A neutral missing hydrogen atom (v_H) (site 3 of 3) in RbKCaH4 (I4mm) (35-atom cell) was studied in DFT-HSE06, where its theoretical largest gap near E_F equals 2.672 eV, its theoretical energy separation between the highest filled and lowest empty states equals 1.550 eV, its cell spin magnetic moment equals 1 μ_B and its largest atomic spin magnetic moment equals 0.047 μ_B.